Computed values

α-cristobalite SiO2(101) with a single-silanol density of 4.9 nm⁻², band of the Si-O stretch of OH bonded to Hf and Si (mixed with the motion of the slab's own bonds; one mode per cell) at the reacting site after the step B-O-H* + Hf(NMe2)4 → B-O-Hf(NMe2)3* + HNMe2 (earlier: BCl3 binds at O-H and loses Cl as HCl, then H2O replaces the grafted group's Cl with OH, releasing HCl (twice)), 1.6 nm² per periodic cell / r²SCAN+rVV10 (remark: the product may have lower forms) / average length of the bonds undergoing the stretching vibration: 1.653 Å / k∥ (Cartesian, interatomic, along the bond): 21.5 eV/Å² / contrib. of named motion to band: 71 %